crystal, space group, system, method, remark, result
rhombohedral aluminium oxide (Al2O3), "R-3c, rhombohedral", "(10-14) face, corundum-type structure, 17.8 Å slab, relaxed in the 1×1 cell, a cut that shares one atomic plane's atoms between the two sides, with O outermost on both sides", r²SCAN, on a k-mesh that may miss the band edges, calculated electronic gap of the slab including its surface bands 3.06 eV
hexagonal indium monophosphide (InP), "P63mc, hexagonal", "(10-10) face, wurtzite-type, 18.0 Å slab after structural relaxation in the 1×1 in-plane cell, cut through the 2.41 Å gap between atomic planes, In and P in the outermost layer of each face", r²SCAN, on a k-mesh that may miss the band edges, calculated electronic gap of the slab including its surface bands 1.23 eV
reconstructed bare β-Si3N4(0001), -, "recoil ejection of Si from the surface, silicon at a depth of 0.66 Å from the slab's highest atom, attached through 3 Si–N bonds, recoiling perpendicularly outward, 0 K, 1.50 nm² cell", r²SCAN, on a coarse k-mesh that may miss the band edges, calculated bandgap (E_g) of the slab model before recoil momentum is imparted 3.23 eV
"hydroxylated monoclinic HfO2(-111), with 2.3 terminal OH, 2.3 bridging OH and 2.3 H2O per nm²", -, "recoil ejection of H from the surface, hydrogen at the very top of the slab, attached through 1 H–O bond, recoiling perpendicularly outward, 0 K, 1.31 nm² cell", r²SCAN, on a coarse k-mesh that may miss the band edges, calculated bandgap (E_g) of the slab model before recoil momentum is imparted 4.93 eV
cubic strontium difluoride (SrF2), "Fm-3m, cubic", "(211) face, fluorite, relaxed 1×1 slab, thickness 15.4 Å, interlayer spacing at the cut 1.18 Å, mixed Sr–F termination on both faces", r²SCAN, "the clean faces are a reconstruction, which may need heat to form; on a k-mesh that may miss the band edges", calculated electronic gap of the slab including its surface bands 6.31 eV